DFT results

| Compound | Symmetry | Case | Theory | Atomic volume [Å^3/atom] |
|---|---|---|---|---|
| Ta2Se5 | C2/m | - | r2SCAN+rVV10 | 22 |
| Lu₂NiO₄ | P2₁/c | - | r2SCAN+U | 12 |
| Fe₅B₂S | I4/mcm | - | r²SCAN | 10 |
| AlHfVO6 | P21/m | - | r²SCAN | 12 |
| CoAuO₃ | P1̄ | no spin | r2SCAN+U | 11 |
| Mg10Sn3B7 | P-3 | - | r²SCAN | 18 |
| Hf₂SnO₅ | Pnma | - | r2SCAN+rVV10 | 15 |
| AlCrO₂ | R3̄m | - | HSE06 | 10 |
| BeInAlSiN₄ | Pc | - | HSE06 | 10 |
| Sc₂MoN | P4/nmm | - | r²SCAN | 15 |
| Te2S | Pmc21 | - | r2SCAN+rVV10 | 30 |
| TaMoCrC | P4/nmm | - | r²SCAN | 13 |
| Y₂MgZrTe₆ | Fdd2 | no spin | r2SCAN+rVV10 | 33 |
| CoPd3Se | P21 | - | r²SCAN | 15 |
| SmAgUO₅ | P2₁/c | - | r²SCAN | 15 |
| CoGeNS₂ | Pnma | - | r2SCAN+rVV10 | 15 |
| NbFeNiAs | P4₂/mmc | - | r2SCAN+rVV10 | 13 |
| SrW₂O₇ | P1̄ | - | r²SCAN | 14 |
| CoIrO₃ | Pmn2₁ | - | r2SCAN+U | 11 |
| Hg₃Sb₂Se₃ | R3m | - | r2SCAN+D4 | 29 |
| Fe₂Ga₂Ge₃ | P4/nmm | - | r²SCAN | 16 |
| Zn₂Ni₂O₅ | P1̄ | - | r2SCAN+U | 10 |
| ZrO(CO₃) | C2/m | - | r2SCAN+rVV10 | 12 |
| Zr₂NI₂ | P3̄m1 | - | rev-vdW-DF2 | 22 |